Computed values

Compound	Space group	System	Theory	Remark	Result
Cu2ZnSnSe3Te	Cm	-	DFT-PBEsol	-	D(E) averaged from about 0.2 eV below to about 0.2 eV above EF 0.086 states/eV per atom
Zr2TiCu3	P4/mmm	-	DFT (r2SCAN)	-	D(E) averaged from about 0.2 eV below to about 0.2 eV above EF 0.628 states/eV per atom; spin polarization around the Fermi energy 5.86 %; maximum local spin moment 0.662 μB
tetragonal Fe-Co-Al compound FeCo5Al4	P4/mmm	P = 5 GPa	DFT (r2SCAN)	-	D(E) averaged from about 0.2 eV below to about 0.2 eV above EF 0.276 states/eV per atom; spin polarization around the Fermi energy 38.91 %; maximum local spin moment 2.959 μB
rhombohedral Ta-V compound Ta7V	R-3m	-	DFT (r2SCAN)	-	D(E) averaged from about 0.2 eV below to about 0.2 eV above EF 1.378 states/eV per atom
hexagonal CaCu3Si2 (calcium copper silicide)	P6/mmm	-	DFT-PBEsol	-	D(E) averaged from about 0.2 eV below to about 0.2 eV above EF 0.366 states/eV per atom
Ti2AuNiCu2In2	P-4m2	on the lattice of Zr2AuNiCu2In2	optPBE-vdW	-	D(E) averaged from about 0.2 eV below to about 0.2 eV above EF 0.406 states/eV per atom
rhombohedral Ga5N2PAs2	R3m	(0001) plane strained biaxially by -1.6%	DFT (r2SCAN)	-	D(E) averaged from about 0.2 eV below to about 0.2 eV above EF 0.055 states/eV per atom; elastic strain energy 5.872 meV atom⁻¹; average in-plane stress (σxx + σyy)/2 (tensile > 0) -3.397 GPa
tetragonal Mn-In-Al compound MnInAl2	I4/mmm	-	r²SCAN-L	-	D(E) averaged from about 0.2 eV below to about 0.2 eV above EF 0.368 states/eV per atom; mean Fermi speed 3.725 10⁵ m/s; spin polarization around the Fermi energy 53.54 %; maximum local spin moment 2.346 μB
tetragonal Nb-Ru-Co-Ni compound Nb4RuCo4Ni	P4/mmm	-	DFT-PBEsol	doubtful	D(E) averaged from about 0.2 eV below to about 0.2 eV above EF 1.040 states/eV per atom; maximum local spin moment 1.275 μB
1T-TaSe2	P-3m1	-	HSE03	-	D(E) averaged from about 0.2 eV below to about 0.2 eV above EF 0.454 states/eV per atom; mean Fermi speed 5.969 10⁵ m/s
tetragonal Pt-Ni-Ag-Ru compound Pt2Ni2AgRu3	I4mm	in the unit cell of Pt2Ni2CuRu3	HISS	-	D(E) averaged from about 0.2 eV below to about 0.2 eV above EF 0.761 states/eV per atom
MnOs3Al2	Cmmm	at 8 GPa	TASK	-	D(E) averaged from about 0.2 eV below to about 0.2 eV above EF 0.485 states/eV per atom; spin polarization around the Fermi energy 11.62 %; maximum local spin moment 3.268 μB
orthorhombic Fe-Co-Pd-Pt compound FeCo4Pd2Pt3	Pmm2	P = 15 GPa	DFT-PBEsol	-	D(E) averaged from about 0.2 eV below to about 0.2 eV above EF 1.022 states/eV per atom; spin polarization around the Fermi energy -61.93 %; maximum local spin moment 2.818 μB
tetragonal Ru-Ni-Al compound Ru2NiAl2	I4mm	-	DFT (r2SCAN)	-	D(E) averaged from about 0.2 eV below to about 0.2 eV above EF 0.978 states/eV per atom
monoclinic W2ReS4Se2	Cm	-	r²SCAN+rVV10	-	D(E) averaged from about 0.2 eV below to about 0.2 eV above EF 0.490 states/eV per atom
rhombohedral Mg-Rh-Al compound Mg2RhAl3	R-3m	P = 5 GPa	r²SCAN+SOC	-	D(E) averaged from about 0.2 eV below to about 0.2 eV above EF 0.295 states/eV per atom
tetragonal VCu2Ge (vanadium copper germanide)	I4/mmm	-	DFT (r2SCAN)	-	D(E) averaged from about 0.2 eV below to about 0.2 eV above EF 0.788 states/eV per atom; mean Fermi speed 3.676 10⁵ m/s
monoclinic BaAg2PbSSe3	Cm	in the unit cell of BaAg2GeSSe3	r²SCAN-L	-	D(E) averaged from about 0.2 eV below to about 0.2 eV above EF 0.578 states/eV per atom
orthorhombic Sn2Te2Se	Cmc21	under uniaxial strain of -2.25% in the [100] direction	hybrid DFT (HSE06)	-	D(E) averaged from about 0.2 eV below to about 0.2 eV above EF 0.345 states/eV per atom
In3BN2P2	P3m1	-	hybrid DFT (HSE06)	-	D(E) averaged from about 0.2 eV below to about 0.2 eV above EF 0.053 states/eV per atom
orthorhombic Hf-Rh-Cu compound Hf4RhCu	Cmmm	-	r²SCAN+rVV10	-	D(E) averaged from about 0.2 eV below to about 0.2 eV above EF 0.524 states/eV per atom
hexagonal Nb-Ni compound NbNi7	P-6m2	-	DFT-PBEsol	-	D(E) averaged from about 0.2 eV below to about 0.2 eV above EF 1.407 states/eV per atom; Hill shear modulus 86.65 GPa; Young's modulus (Voigt–Reuss–Hill average) 231.0 GPa; c11 357.8 GPa; c12 180.7 GPa; c13 148.4 GPa
tetragonal TiNbAs (titanium niobium arsenide)	P4/nmm	-	DFT (r2SCAN)	-	D(E) averaged from about 0.2 eV below to about 0.2 eV above EF 0.611 states/eV per atom
tetragonal Zr-Cu compound ZrCu8	I4/mmm	-	DFT-PBEsol	-	D(E) averaged from about 0.2 eV below to about 0.2 eV above EF 0.637 states/eV per atom